Computed values

- Ge(110)–AuZn interface: r2SCAN with HSE06 band edges (remark: this method failed its lab check) electron barrier height 0.69 eV, hole barrier height -0.04 eV
- film of Ti2AlN(0001) [P6_3/mmc] on AgScO2(0001) [R-3m]: r2SCAN+rVV10 (remark: this method failed a lab check: work of separation) interface separation energy 2.45 J/m^2
- amorphous Al0.6Y0.4O1.5 on GaAs: r2SCAN (remark: a learned potential made the glass; this method failed its lab check) insulator density 3.874 g/cc, ion-clamped dielectric constant of the insulator 3.138
- film of Si(110) [Fd-3m] on CaTiO3(001) [Pnma]: r2SCAN+rVV10 interface separation energy 1.89 J/m^2, shortest nearest-neighbour distance across the interface 1.68 angstrom, interface dipole Δ 0.93 eV
- C2/m MgMoO4(110) on F-43m InP(110): r2SCAN+rVV10 with HSE06 band edges band offset VBM(MgMoO4) − VBM(InP) -2.73 eV, band offset CBM(MgMoO4) − CBM(InP) 1.00 eV
- PtTeSe/PtSeTe heterobilayer: HSE06 with r2SCAN's spin-orbit shift calculated bandgap of PtSeTe 1.131 eV, calculated bandgap of PtTeSe 1.131 eV
- AlN(0001)–Ta3Au interface: r2SCAN interface energy 2.10 J/m^2
- AlN(0001)–Pt2Te3 interface: r2SCAN with HSE06 band edges (remark: this method failed its lab check) electron barrier height 1.32 eV, hole barrier height 4.29 eV
- P63/mmc Sr(10-10) on R-3m Cs2O(0001): r2SCAN+rVV10 shortest nearest-neighbour distance across the interface 4.54 angstrom, interface dipole Δ 1.09 eV
- 1L WS2 supported on Nb2CS2: r2SCAN+rVV10 with HSE06 band edges (remark: this method failed a lab check: a barrier's change between two contacts, against spectra) electron barrier height 1.739 eV, hole barrier height 0.327 eV
- film of Fe4N(110) [Pm-3m] on CdTe(110) [F-43m]: r2SCAN+rVV10 (remark: this method failed a lab check: work of separation) interface separation energy 1.77 J/m^2
- Mo2N(001) [I4_1/amd] on top of PtS2(0001) [P-3m1]: r2SCAN+rVV10 with HSE06 band edges (remark: this method failed a lab check: a barrier's change between two metals on one substrate) electron barrier height 0.55 eV, hole barrier height 0.65 eV